DFT results

Crystal	System	Theory	Remark	Interaction energy (0.6 Å apart) [eV]	Interaction energy (0.7 Å apart) [eV]	Interaction energy (0.8 Å apart) [eV]	Interaction energy (0.9 Å apart) [eV]	Interaction energy (1 Å apart) [eV]	Interaction energy (1.1 Å apart) [eV]
an isolated pair of neutral Fe and Co atoms	lowest electronic state found, relative to the separate atoms	scalar-relativistic ωB97M-V	not checked against measurements	576.0	314.3	180.5	104.9	60.63	35.26